Computed values

transition-state theory on r2SCAN+rVV10 run on bare (110) face of tungsten, MoF6 adsorbed on a full inhibitor layer of pyridine (bound by pyridine → C5H4N* + ½ H2; 4.7 per nm²), less one molecule per cell,, lateral cell area: 1.48 nm² (remark: not checked against measurements; it binds more strongly between the inhibitors; the adsorbed precursor is ionized, so this holds only at about one per cell; with estimated vibrations) finished: Arrhenius parameter E_a of molecular desorption at 400 °C = 2.21 eV, log10(ν_des / s⁻¹) for desorption of the intact molecule at 400 °C = 15.3, log10[k_des,mol (s⁻¹)] at 250 °C = -6.0, log10[k_des,mol (s⁻¹)] at 400 °C = -1.2, log10[k_des,mol (s⁻¹)] at 550 °C = 1.8